Cu2VO4(OH) (P212121) by r2SCAN => CBM effective mass 23.00 mₑ
cesium rubidium lead chloride (CsRbPbCl4) (No. 107) by r²SCAN+rVV10 => CBM effective mass 0.43 mₑ
francium manganese phosphide (FrMnP) (No. 129) by r²SCAN+rVV10 => CBM effective mass 0.35 mₑ
Cs3PO3S (P21/m) by r2SCAN => CBM effective mass 0.45 mₑ